Calculated properties

Crystal, Symmetry, System, Functional, Remark, Specific surface energy [J m-2]
Cd2SeTe, P3m1, "(11-20) surface, 8.9 Å film", PBEsol, -, 0.2
HfGeTe4 (110), No. 36, 7.7-Å-thick slab, r2SCAN, doubtful: it includes the strain energy of another functional's geometry, 0.6